DFT results

When GdScO3 (P3m1) is calculated with SevenNet-0 (machine-learned potential), the formation energy is -3.44 eV per atom.

When MgIn2GeO6 (P4/mmm) is calculated with MACE-MPA-0 (machine-learned potential), the formation energy is -1.44 eV per atom.

When AlBSb2 (R3m) is calculated with PBE+D3 (remark: doubtful: it includes the strain energy of another functional's geometry), the formation energy is 0.30 eV per atom.

When TaWSe2Te2 (P-6m2) is calculated with rev-vdW-DF2, the formation energy is -0.43 eV per atom.

When WMo2N3 (C2/m) (C2/m order with 50% unlike pairs) is calculated with GGA-PBEsol (remark: doubtful: it includes the strain energy of another functional's geometry), the formation energy is -0.54 eV per atom.

In experiments on SiC (phase not stated), the formation enthalpy is -67 kJ/mol (298 K). When 2H-SiC (initially wurtzite) is calculated with LAK (remark: doubtful: it includes the strain energy of another functional's geometry), the formation energy is -0.30 eV per atom.

When CdHgZn2S4 (P3m1) is calculated with r2SCAN meta-GGA (remark: doubtful: it includes the strain energy of another functional's geometry), the formation energy is -0.70 eV per atom.

Experiment gives AgInTe2 (I-42d) a formation enthalpy of -123 kJ/mol. We ran r2SCAN meta-GGA on AgInTe2 (I-42d) and found that its formation energy is -0.38 eV per atom.

When MgGeO2 (P4mm) is calculated with DFT-LDA, the formation energy is -1.76 eV per atom.

When MoSTe (R3m) is calculated with r²SCAN+rVV10 (remark: doubtful: it includes the strain energy of another functional's geometry), the formation energy is -0.61 eV per atom.

We ran MACE-MPA-0 (machine-learned potential) on W2IrAg (Pmm2) and found that its formation energy is 0.28 eV per atom.

When ordered WS1.5Se0.5 (P3m1) is calculated with r2SCAN meta-GGA (remark: doubtful: it includes the strain energy of another functional's geometry), the formation energy is -0.83 eV per atom.